First-principles data

Formula & Space group & Theory & Result \\
\hline
CdCa$_4$Sb$_4$ & No. 64 & HSE06 & calculated band gap 0.12 eV \\
PbBi2CuO5 & P-1 & r2SCAN & energy of formation -1.13 eV per atom \\